Computed values

formula	symmetry	method	magnetic moment [μB/atom]	measured
D019 Mn3Ge	-	r2SCAN meta-GGA	0.66	Mn3Ge (D0_22, I4/mmm): saturation moment per atom = 0.23 μB (298 K, composition Mn3.4Ge)
scandium oxide bromide (ScOBr)	Pmmn	optB86b-vdW	0.00	-